Calculated properties

formula  symmetry  method  result
MnSn(BO<sub>3</sub>)<sub>2</sub>  #148  r2SCAN+U  calculated minimum direct energy gap 3.13 eV; calculated fundamental gap including spin–orbit effects 3.13 eV
orthorhombic Li<sub>2</sub>NiO<sub>2</sub>  -  r2SCAN+U  particle elongation (Gibbs–Wulff construction) 1.37; flatness of the Wulff construction 1.743; area fraction of the dominant facet family in the Wulff shape 66 %; ⟨γ⟩_Wulff 0.88 J m⁻²; formation energy of a 5 nm nanoparticle -1.578 eV atom⁻¹; equilibrium morphology sphericity 0.77